short-circuited IrAl(001)/Al0.67Sc0.33N(0001)/IrAl(001) capacitor with a wurtzite film and Ir-terminated electrodes, 8 cation planes thick, ordered alloy with zigzag chains of the rarer cation, CsCl-type IrAl strained to fit the film, abrupt single-domain model, polarized from bottom to top, with one N moved from the film's outermost layer into the electrode at the bottom interface, one per 83 Å², neutral cell, planes counted from the interface that the polarization points away from
functional: r²SCAN+rVV10
remark: not checked against measurements; the electrode is strained by up to 5.7%
energy shift of the bands in cation layer 1 upon defect formation (EF set to zero): -0.07 eV
energy shift of the bands in cation layer 2 upon defect formation (EF set to zero): -0.06 eV
energy shift of the bands in cation layer 3 upon defect formation (EF set to zero): -0.06 eV
energy shift of the bands in cation layer 4 upon defect formation (EF set to zero): -0.07 eV
energy shift of the bands in cation layer 5 upon defect formation (EF set to zero): -0.09 eV
energy shift of the bands in cation layer 6 upon defect formation (EF set to zero): -0.10 eV